Computed values

[r²SCAN] cubic Tl3Sb in Fm-3m: cell volume per atom = 31 Å³ per atom
[r²SCAN] monoclinic NbTiYO6 in P2_1/c: ρ = 5.12 g cm⁻³, energy relative to competing phases = 24 meV/atom, cohesive energy = 6.98 eV atom⁻¹
[r²SCAN] orthorhombic Ga3Re in Cmmm: ρ = 9.03 g cm⁻³, energy relative to competing phases = 152 meV/atom, cohesive energy = 4.00 eV atom⁻¹, D(EF) = 0.35 per eV per atom
[r2SCAN+D4] orthorhombic ZrAsBr in Pmmn: m*_DOS,e = 2.46 m₀, closest approach in energy of the next band to the lowest conduction band in the vicinity of the CBM = 0.00 eV, smallest principal value of the conduction-band effective mass tensor = 0.76 m₀, m*e along the heaviest axis = 2.93 m₀, interband spacing to the next-higher band at the electron band edge = 0.16 eV, DOS effective mass md* for holes = 0.70 m₀
[r²SCAN] A15 GaNb3: E_form = -0.2 eV atom⁻¹
[HSE] orthorhombic LuOAt in Pmmn: theoretical band-gap energy = 3.3 eV
[r²SCAN] rhombohedral Sb2Te3, temperature: 600, doping: 21: m*_cond (n-type, n = 10²¹ cm⁻³, T = 600 K) = 0.28 m₀, Fermi surface complexity factor at an electron concentration of 10²¹ cm⁻³ and 600 K = 12.4, n-type PF_max (best axis, 600 K, τ = 10 fs) = 77.3 μW/(cm K²), m*_cond (p = 10²¹ cm⁻³, T = 600 K) = 0.28 m₀, hole complexity factor at 600 K and p = 10²¹ cm⁻³ = 6.9, maximum p-type power factor along the best axis at 600 K (τ = 10 fs) = 59.0 μW/(cm K²)
[r2SCAN+rVV10] orthorhombic Nb2TeSI2 in Imm2: E_form = -0.8 eV atom⁻¹
[r2SCAN, averaged at 300 K] BaGeN2 in I-42d: average effective mass of holes = 1.33 m₀
[HSE] rhombohedral Ca2AgKCl6 in R3: theoretical min. direct gap = 5.24 eV
[r2SCAN+rVV10] tetragonal Au2ZnCl4 in P4_2/nnm: E_form = -0.7 eV atom⁻¹
[r²SCAN] orthorhombic Cs2O2 in Immm: optical permittivity ε_opt = 2.97, lowest zone-centre optical mode frequency = 69 cm^-1, highest phonon frequency at Γ with the non-analytical term correction = 822 cm^-1, mean infrared-active phonon frequency = 163 cm^-1
[HSE] hexagonal Be3Rb4P3Br in P-6m2: theoretical min. direct gap = 2.44 eV
[r²SCAN] CsK2As6P5 in P1: ρ = 3.06 g cm⁻³, energy relative to competing phases = 43 meV/atom, cohesive energy = 2.95 eV atom⁻¹
[r²SCAN] hexagonal Bi2PbRh3 in P6/mmm: cell volume per atom = 21 Å³ per atom
[r2SCAN+rVV10 with independent particles and r2SCAN+rVV10's gap, where absorption reaches 1 per μm] hexagonal SnNaAs in P6_3mc (remark: by direct transitions alone, 0.75 eV above the indirect gap): photon energy at which the absorption coefficient reaches 1 μm⁻¹ = 1.48 eV